| compound | space group | method | result |
|---|---|---|---|
| Na5AlS4 | P21/m | DFT-r2SCAN | energy above hull 9 meV/atom; cohesive energy 3.44 eV/atom; density 2.03 g/cm³ |
| LaNiIn4 | Pmma | DFT-r2SCAN | reflectance (450 nm) 57 %; reflectance (550 nm) 58 %; reflectance (633 nm) 64 %; reflectance (650 nm) 65 % |
| Y3Cu4Ga2 | C2/m | DFT-r2SCAN | width of hyperbolic range 0.00 eV; mean interband ε2 from 800 to 2500 nm 45 |
| Rb2GeSe3 | C2/m | r2SCAN+rVV10 | energy above hull 0.0 meV/atom; cohesive energy 3.33 eV/atom; density 3.96 g/cm³ |